First-principles data

| Compound | System | Method | Remark | Result |
|---|---|---|---|---|
| clean Ge(100)-p(2×2) with buckled dimers | Ga atom (bonded to 3 C, and to Ge of the surface) of intact adsorbed GaEt3, at a coverage of 0.78/nm² | HSE06 ΔSCF on r²SCAN+rVV10 geometries | its lab check passed, but had no case like this; its calibration, in a metal, may not carry over; at best metastable, as a reacted form is lower | Ga 2p3/2 BE (vs. E_vac of the adsorbate-free surface, one-point calibration to experiment) 1120.41 eV |
| N diffusing outward at the Si/Ti-terminated (131) surface of TiSi2 in the C54 structure | axes a < b < c, the most weakly bound atom of an adsorbed layer of 9.5 N atoms/nm² (7 per cell), with the others left on the surface, from its most stable site 2.15 to 4.3 Å deep to that up to 2.15 Å deep | r²SCAN+rVV10 on rescaled rev-vdW-DF2 geometries | not checked against measurements; the layer reconstructs the surface, and other reconstructions may be lower; not the effective barrier, as the route passes a lower minimum that would trap the atom | energy of the saddle point relative to the starting site, without zero-point energy 0.08 eV |